First-principles data

Formula & Space group & System & Method & Remark & Density of states within about 0.4 eV of the Fermi level [states/eV per atom] \\
\hline
MgRhCuSn & No. 216 & In_Sn defect, x_In = 25% & BEEF-vdW & doubtful & 0.388 \\